{"compound": "Ga-Zn-O in the amorphous phase (Ga:Zn at. ratio 1:2)", "system": "Zn atom (bonded to 4 O at 1.94 to 2.13 Å), defect-free, melt-quenched sample 7", "method": "LAK on r2SCAN geometries", "remark": "such values missed their lab check; a learned potential made the glass", "quadrupole coupling C_Q of ⁶⁷Zn [MHz]": 33.0}
{"compound": "amorphous In-Ga-Zn-O (In:Ga:Zn = 1:3:6)", "system": "Zn atom (bonded to 4 O; to 5 O without the defect; 2.39 Å from the defect) at an O vacancy (charge 0; the missing O was bonded to 2 Ga and 1 Zn; nearest metals Ga at 1.0 Å, Ga at 2.0 Å, Zn at 2.4 Å, Zn at 3.1 Å and Zn at 3.6 Å)", "method": "HSE06 on r2SCAN geometries", "remark": "such values missed their lab check; a learned potential made the glass", "quadrupole coupling C_Q of ⁶⁷Zn [MHz]": -17.9}
{"compound": "In-Zn-O in the amorphous phase (In:Zn at. ratio 1:2)", "system": "Zn atom (with a share of the trapped electrons; neighbours O at 1.94, 1.97 and 2.12 Å; nearest metal In at 2.64 Å; 4.17 Å from the defect) at interstitial H (charge -1; as a hydroxyl; nearest metals Zn at 2.2 Å, Zn at 2.4 Å, Zn at 2.5 Å, In at 2.7 Å and In at 2.7 Å)", "method": "r2SCAN", "remark": "such values missed their lab check; a learned potential made the glass; metals trap two of the electrons, and in HSE06 such forms are almost never as stable as charge +1; includes a lasting rearrangement of the glass", "quadrupole coupling C_Q of ⁶⁷Zn [MHz]": 21.9, "field-gradient asymmetry η": 0.43}
{"compound": "amorphous In-Ga-Zn-O (In:Ga:Zn = 1:1:2)", "system": "Zn atom (bonded to 4 O; 3.49 Å from the defect) at an O vacancy holding one H (charge +1; as H on metal; the missing O was bonded to 2 In and 2 Zn; nearest metals Zn at 1.7 Å, In at 2.2 Å, In at 2.5 Å, Zn at 2.7 Å and Ga at 3.2 Å)", "method": "r2SCAN", "remark": "such values missed their lab check; a learned potential made the glass", "quadrupole coupling C_Q of ⁶⁷Zn [MHz]": -17.6, "field-gradient asymmetry η": 0.44}
{"compound": "amorphous In-Ga-Zn oxide (In:Ga:Zn = 2:1:2)", "system": "Zn atom (bonded to 4 O and 1 H; to 4 O without the defect; 1.93 Å from the defect) at an O vacancy holding one H (charge -1; as H on metal; the missing O was bonded to 1 In, 1 Ga and 1 Zn; nearest metals Ga at 1.8 Å, Zn at 1.9 Å, Zn at 2.5 Å, In at 2.7 Å and Ga at 3.6 Å)", "method": "LAK on r2SCAN geometries", "remark": "such values missed their lab check; a learned potential made the glass; it may ionize in a larger cell; metals trap two of the electrons, and in HSE06 such forms are almost never as stable as charge +1", "quadrupole coupling C_Q of ⁶⁷Zn [MHz]": 17.5}
{"compound": "amorphous Ga-Zn oxide (Ga:Zn = 1:5)", "system": "Zn atom (bonded to 4 O; 3.09 Å from the defect) at interstitial H (charge +1; as a hydroxyl; nearest metals Zn at 2.4 Å, Ga at 2.5 Å, Zn at 2.6 Å, Ga at 2.6 Å and Zn at 2.8 Å)", "method": "HSE06 on r2SCAN geometries", "remark": "such values missed their lab check; a learned potential made the glass", "quadrupole coupling C_Q of ⁶⁷Zn [MHz]": -12.3}
{"compound": "amorphous In-Ga-Zn oxide (In:Ga:Zn = 2:1:3)", "system": "Zn atom (bonded to 4 O; 2.48 Å from the defect) at interstitial H (charge -1; as a hydroxyl; nearest metals Zn at 2.5 Å, Zn at 2.6 Å, In at 2.8 Å, Ga at 3.0 Å and In at 3.2 Å)", "method": "LAK on r2SCAN geometries", "remark": "such values missed their lab check; a learned potential made the glass; it may ionize in a larger cell; metals trap two of the electrons, and in HSE06 such forms are almost never as stable as charge +1; includes a lasting rearrangement of the glass", "quadrupole coupling C_Q of ⁶⁷Zn [MHz]": 23.9}